Calculated properties

Calculations on the Hf–Y complex (Hf<sub>Zr</sub>–Y<sub>Zr</sub>) in monoclinic ZrO<sub>2</sub> (charge +1, spin 1, about C1 symmetry, nucleus: O with 2 Zr at 2.18 to 2.20 Å and 1 Y at 2.37 Å, with the most spin) with r2SCAN on HSE06 geometries (remark: in a test radical the isotropic part was over 25% off the all-electron value) yield a ¹⁷O isotropic hyperfine coupling constant of -41.3 MHz and an electron–nuclear dipolar coupling constant T for ¹⁷O (A∥ = A<sub>iso</sub> + 2T) of -53.5 MHz.
With r2SCAN on HSE06 geometries, we obtain for the Ca–Ca complex (Ca<sub>Al</sub>–Ca<sub>Al</sub>) in alpha-Al<sub>2</sub>O<sub>3</sub> (charge -1, spin 1/2, about C1 symmetry, nucleus: O with 3 Al at 1.85 to 1.96 Å and 1 Ca at 2.40 Å, 2.2 Å from the atom with the most spin) (remark: in a test radical the isotropic part was over 25% off the all-electron value) a ¹⁷O isotropic hyperfine coupling constant of -76.4 MHz and an electron–nuclear dipolar coupling constant T for ¹⁷O (A∥ = A<sub>iso</sub> + 2T) of -66.7 MHz.
With r2SCAN on HSE06 geometries, we obtain for the Sc–Ti complex (Sc<sub>Hf</sub>–Ti<sub>Hf</sub>) in m-HfO<sub>2</sub> (charge 0, spin 1/2, about C1 symmetry, nucleus: O with 2 Hf at 2.04 to 2.05 Å and 1 Sc at 2.12 Å, 2.7 Å from the atom with the most spin) (remark: a lower, rearranged state exists; in a test radical the isotropic part was over 25% off the all-electron value) a ¹⁷O isotropic hyperfine coupling constant of -12.5 MHz and an electron–nuclear dipolar coupling constant T for ¹⁷O (A∥ = A<sub>iso</sub> + 2T) of -13.3 MHz.